Computed values

Crystal & Symmetry & Method & Elastic constant C$_{11}$ [GPa] & Elastic constant C$_{12}$ [GPa] & Elastic constant C$_{13}$ [GPa] & Elastic constant C$_{33}$ [GPa] & Elastic constant C$_{44}$ [GPa] & Elastic constant C$_{66}$ [GPa] \\
\hline
tetragonal LaSc$_{3}$Zn$_{4}$ & No. 123 & r²SCAN & 138 & 16.3 & 52.6 & 102 & 41.8 & 18.4 \\